DFT results

Crystal  Space group  Case  Functional  Remark  Defect formation energy [eV]
InGa6P3As4  R3m  neutral phosphorus-on-gallium antisite (P_Ga) (site 4 of 6), 42-atom cell, from the pure elements  HSE06  doubtful: it includes the strain energy of another functional's geometry  3.11
In2Ga2P3Sb  P1  neutral indium-on-phosphorus antisite (In_P) (next to 1 Ga and 3 In), 32-atom cell, from the pure elements  PET-OMat-S (machine-learned potential)  -  2.07
Hf2Nb4CN5  P3m1  neutral hafnium vacancy (V_Hf) (next to 3 C and 3 N), 48-atom cell, from the pure elements  r²SCAN  -  4.12
Ca2CrPO7  Cm  neutral F interstitial, 33-atom cell, from the pure elements  WC  doubtful: it includes the strain energy of another functional's geometry  -2.60
Hf4TiS4Se6  P3m1  neutral hafnium vacancy (V_Hf) (site 1 of 4), 45-atom cell, from the pure elements  mBEEF  doubtful: it includes the strain energy of another functional's geometry  7.74
VMnIrNi  Pmmm  neutral manganese-on-iridium antisite (Mn_Ir), 32-atom cell, from the pure elements  r2SCAN+rVV10  doubtful  0.92
In4P3As  P3m1  neutral native indium interstitial (In_i), 32-atom cell, from the pure elements  r²SCAN  doubtful  2.85
Cd6SSeTe4  P3m1  neutral cadmium vacancy (V_Cd) (site 6 of 6), 36-atom cell, from the pure elements  PBEsol  -  3.06